cubic KRb₂Bi intermetallic [F4̄3m, #216] | PET-MAD-S 1.6 (machine-learned potential) (remark: doubtful: the cell and its end members may not have kept one structure) | energy of mixing from Rb3Bi and K3Bi in the Fm-3m structure: -8.052 meV/atom